Computed values

LAK gives Sr2SbTaO6 in Fm-3m (at 6 GPa) an enthalpy relative to the R-3 structure of 98.13 meV/atom.